hydroxylated m-HfO2(-111) slab with 2.3 singly coordinated and 2.3 bridge-bonded OH groups per nm² of surface, surface Hf atom (bonded to 6 O, and to Br of the adsorbate; 1.7 Å below the adsorbate-free surface's top heavy atom; one of 2 alike) beside the adsorbed product of the step O-H* + HfBr4 → O-HfBr3* + HBr, adsorption density 0.76 nm⁻² / PBEsol ΔSCF on r2SCAN+rVV10 geometries (remark: its lab check passed, but had no case like this; its calibration, in a metal, may not carry over; the product may have lower forms; less sure for a transition metal in a compound) / Hf 4f7/2 XPS peak position on a binding-energy scale zeroed at the adsorbate-free surface's vacuum level and calibrated with one measured line 21.05 eV